[PBEsol] monoclinic In3Al2AsSb4 (No. 5), neutral Al_i defect, 30-atom simulation cell, with respect to the elemental phases: E_f = 1.99 eV
[PBEsol] cubic Cr7Co (No. 229), long dopant–dopant distance (remark: doubtful: the cells may be in different spin or electronic states, so their differences needn't come from the stated change): E(pair) − E(isolated defects) = -0.428 eV
[PBEsol] MgPb2HgSe4 (I-42m): ΔH_f = -0.45 eV per atom
[HSE06] CaAgGa4 (C2/m), (110) surface, 10.2 Å film (remark: doubtful: it includes the strain energy of another functional's geometry): surface energy per unit area = 0.67 J/m2
[PBEsol+DMFT] orthorhombic MnFeGe (No. 62): largest paramagnetic-state d-shell local moment at long times = 2.937 μ_B, largest instantaneous d-shell magnetic moment = 3.223 μ_B
[r2SCAN] (11-20) trigonal ZnBi2O6 surface (No. 162), thickness t = 8.2 Å: IP = 7.99 eV
[PET-MAD-S 1.6+D3(BJ) (machine-learned potential)] rhombohedral Ba4Cd4P4Br3Cl (No. 160): elastic tensor component C44 = 1.99 GPa, highest Γ-point phonon frequency of the simulation cell = 286.1 cm-1, mixing enthalpy with respect to R3m BaCdPCl and R3m BaCdPBr = 1.065 meV/atom, ν_VRH = 0.381
[PET-MAD-S 1.6 (machine-learned potential)] Sn2Si5C (I-4): ΔH_f = 0.23 eV per atom
[HSE06] Ni2Sn3, (0001) film, about 11 Å thick: electron work function = 3.99 eV
[r2SCAN] triclinic Ta2Nb2AsP7 (No. 1): polycrystalline shear modulus in the Voigt-Reuss-Hill approximation = 114.2 GPa, E_Hill = 277.4 GPa, mixing enthalpy with respect to Cm TaNbAs4 and Cm TaNbP4 = 8.272 meV/atom, ν_VRH = 0.215, longitudinal wave velocity of the polycrystalline aggregate = 6.638 km s⁻¹, v_t (polycrystal) = 4.001 km s⁻¹
[MACE-MPA-0 (machine-learned potential)] tetragonal SrCa3Zn2 (No. 99), neutral v_Sr defect, 24-atom simulation cell, with respect to the elemental phases: E_f = 1.14 eV
[PBEsol] cubic WN2 (No. 227), Mo_W defect, sublattice concentration 1/8: substitution energy = 0.53 eV
[PBEsol] (110) cubic TiMo2Al surface (No. 216), thickness t = 8.8 Å: surface energy per unit area = 2.27 J/m2
[SOGGA] hexagonal CsYbS2 (No. 194), P_S defect, sublattice concentration 1/16: N(E) within ~0.4 eV of E_F = 0.209 states/eV per atom
[sX-LDA] (001) monoclinic ZrF4 surface (No. 14), thickness t = 11.5 Å: EA = 5.28 eV
[r2SCAN] (11-20) trigonal Ca2Cu3 surface (No. 164), thickness t = 8.2 Å: electron work function = 3.30 eV